Crystal  Symmetry  System  Theory  Remark  Result
As₂CaCrNi  I-4m2, #119  molybdenum replacing chromium, on 1 of 5 sublattice sites  r²SCAN  doubtful  mean density of states in a window of roughly ±0.4 eV centred on EF 0.396 states/eV per atom; spin polarization near EF 62.05 %; total spin moment ms of the cell 10 Bohr magnetons; max. atomic spin moment ms 2.898 Bohr magnetons
FeCo2Pt  P4/mmm  Zn substituting for Fe, 25% Zn  PBEsol  -  mean density of states in a window of roughly ±0.4 eV centred on EF 1.130 states/eV per atom; spin polarization near EF -46.34 %; total spin moment ms of the cell 22.12 Bohr magnetons; max. atomic spin moment ms 2.771 Bohr magnetons
Zr6NbMoC8  C2/m  neutral C vacancy (site 2 of 4), 48-atom cell  HSE06  -  mean density of states in a window of roughly ±0.4 eV centred on EF 0.185 states/eV per atom
CuPd₈Y₃  Cm, #8  neutral palladium monovacancy (site 2 of 4), calculated in a cell of 36 atoms  HSE06  -  mean density of states in a window of roughly ±0.4 eV centred on EF 0.326 states/eV per atom
Ga₅Mn  I4/mcm, #140  germanium replacing gallium (9-fold site), on 1 of 20 sublattice sites  HSE06  -  mean density of states in a window of roughly ±0.4 eV centred on EF 0.351 states/eV per atom; spin polarization near EF -37.23 %; max. atomic spin moment ms 3.409 Bohr magnetons
Al₄CoGe₂Sc₂  I4/mmm, #139  -  HSE06  -  mean density of states in a window of roughly ±0.4 eV centred on EF 0.227 states/eV per atom
InNb₅  P4/mmm, #123  neutral indium monovacancy, calculated in a cell of 24 atoms  HSE06  -  mean density of states in a window of roughly ±0.4 eV centred on EF 0.736 states/eV per atom
N₃NbTiZr  C2/c, #15  -  HSE12s  -  mean density of states in a window of roughly ±0.4 eV centred on EF 0.336 states/eV per atom
NPtV₃  Pm-3m, #221  carbon replacing nitrogen, on 1 of 7 sublattice sites  PBEsol  -  mean density of states in a window of roughly ±0.4 eV centred on EF 0.901 states/eV per atom
Pt₅Se₈Te₂  P3m1, #156  -  r²SCAN  -  mean density of states in a window of roughly ±0.4 eV centred on EF 0.292 states/eV per atom
AgMg₂Pt₉  P4/mmm, #123  copper replacing magnesium, on 1 of 4 sublattice sites  PBEsol  -  mean density of states in a window of roughly ±0.4 eV centred on EF 0.804 states/eV per atom
Au₃In₂Pt  C2/m, #12  -  OFR2  -  mean density of states in a window of roughly ±0.4 eV centred on EF 0.321 states/eV per atom
YPd7  Fm-3m  Ca substituting for Y, 1 in 4  r²SCAN  -  mean density of states in a window of roughly ±0.4 eV centred on EF 1.052 states/eV per atom
Al₂CaPdSi  Fmm2, #42  -  HSE06  -  mean density of states in a window of roughly ±0.4 eV centred on EF 0.198 states/eV per atom
NO₅Sc₅  C2/m, #12  -  HSE06  -  mean density of states in a window of roughly ±0.4 eV centred on EF 0.206 states/eV per atom
Ga₁₁Ti₅  P4mm, #99  cadmium replacing gallium (site 7 of 7), 9.09% Cd substitution  r2SCAN+SOC  -  mean density of states in a window of roughly ±0.4 eV centred on EF 0.393 states/eV per atom
In₄Pt₃  R-3m, #166  -  PBEsol  -  mean density of states in a window of roughly ±0.4 eV centred on EF 0.413 states/eV per atom
V3PdCu  I4mm  neutral Pd vacancy, 25-atom cell  HSE06  -  mean density of states in a window of roughly ±0.4 eV centred on EF 0.604 states/eV per atom
A15 AuTi₃  -  tungsten replacing gold, 25% W substitution  HSE06  -  mean density of states in a window of roughly ±0.4 eV centred on EF 0.898 states/eV per atom
InNi₆Ta  P4/mmm, #123  -  BEEF-vdW  doubtful: the average over energy may be far from the value at the Fermi level itself, and can even change the other way  mean density of states in a window of roughly ±0.4 eV centred on EF 0.412 states/eV per atom
C₅OTi₆  C2/m, #12  neutral titanium monovacancy (site 2 of 2), calculated in a cell of 36 atoms  LDA  -  mean density of states in a window of roughly ±0.4 eV centred on EF 0.242 states/eV per atom
D022 NbPd3  I4/mmm  Sc substituting for Pd (site 1 of 2), 1 in 27  r2SCAN+SOC  -  mean density of states in a window of roughly ±0.4 eV centred on EF 0.537 states/eV per atom
AlNb₂Pt₉  P4/mmm, #123  -  HSE06  -  mean density of states in a window of roughly ±0.4 eV centred on EF 0.540 states/eV per atom
InSSc₃  R-3m, #166  zinc replacing indium, on 1 of 7 sublattice sites  r²SCAN  -  mean density of states in a window of roughly ±0.4 eV centred on EF 0.545 states/eV per atom
Mo₂Ta₂W₃  C2/m, #12  neutral nitrogen interstitial defect, calculated in a cell of 28 atoms  HISS  -  mean density of states in a window of roughly ±0.4 eV centred on EF 0.364 states/eV per atom
Al₇Ba₂Zn  P-4m2, #115  neutral aluminum monovacancy (site 1 of 5), calculated in a cell of 40 atoms  HSE06  -  mean density of states in a window of roughly ±0.4 eV centred on EF 0.277 states/eV per atom
CMoTi  R3m, #160  sulfur replacing carbon (site 2 of 2), on 1 of 8 sublattice sites  LDA  -  mean density of states in a window of roughly ±0.4 eV centred on EF 0.752 states/eV per atom
AuNiTe₄  P2/m, #10  -  r²SCAN  -  mean density of states in a window of roughly ±0.4 eV centred on EF 0.506 states/eV per atom
Bi₂NiO₈Pt  P2/m, #10  neutral oxygen monovacancy (next to 2 Bi and 1 Pt), calculated in a cell of 24 atoms  r²SCAN  -  mean density of states in a window of roughly ±0.4 eV centred on EF 0.241 states/eV per atom; spin polarization near EF -0.10 %; total spin moment ms of the cell 3.405 Bohr magnetons; max. atomic spin moment ms 1.604 Bohr magnetons
BiGaSnTe  R3m, #160  neutral gallium antisite on the bismuth site, calculated in a cell of 28 atoms  r2SCAN+D3(BJ)  -  mean density of states in a window of roughly ±0.4 eV centred on EF 0.097 states/eV per atom
Ba₂LiO₆Ru  R-3m, #166  calcium replacing lithium, on 1 of 4 sublattice sites  r²SCAN  -  mean density of states in a window of roughly ±0.4 eV centred on EF 0.375 states/eV per atom; spin polarization near EF 82.60 %; total spin moment ms of the cell 5 Bohr magnetons; max. atomic spin moment ms 0.974 Bohr magnetons
RhTi₂  Cmcm, #63  neutral titanium monovacancy (next to 6 Rh and 8 Ti), calculated in a cell of 36 atoms  PBEsol  -  mean density of states in a window of roughly ±0.4 eV centred on EF 0.911 states/eV per atom